First-principles data

the reaction CF3CO* → CCF3* + O* on Ir(111) precovered with 5.8 O per nm², 1.03 nm² cell | rev-vdW-DF2 (remark: this method missed its lab check on clean surfaces' barriers; the barrier may be too high, as the path starts above the reactants' lowest state) | reaction barrier measured from the adsorbed reactant 1.90 eV | reverse E_a relative to isolated adsorbed products 1.70 eV | coverage-induced shift of the transition-state energy from its clean-surface value, both relative to the gas phase 0.75 eV
reaction Ru(chd)(CO)3* → Ru(CO)3* + chd* on Al-terminated RuAl(100) precovered with 22.3 Ru per nm², 1.61 nm² cell, chd: 1,3-cyclohexadiene | optB88-vdW//rev-vdW-DF2 (remark: the same calculation in rev-vdW-DF2 missed its lab check on clean surfaces' barriers; the surface itself rearranges; the layer rearranges into a higher form than its reference, and a lower one may exist; an adsorbate's ring lies on the surface, and has nearly left its metal; it may split as it lands; the barrier may be too high, as the path starts above the reactants' lowest state; the program warned about an electronic state; the search may have missed a lower arrangement of the layer) | reaction barrier measured from the adsorbed reactant 0.36 eV